Computed values

Task: estimate the PBEsol result for Mo3 V2 [R-3m].
Answer: E_form -0.13 eV per atom